Crystal  System  Theory  Remark  Thermodynamic charge transition level ε(+1/-1) referenced to the GaN valence band maximum [eV]
V_N carrying 2 extra H atoms near the Al2O3/GaN(0001) heterointerface  depth 1.5 Å in the GaN, Ga-polar (0001) face against Al2O3, interface 1  HISS  one site in one model; the same calculation in HSE06 missed its lab check  3.45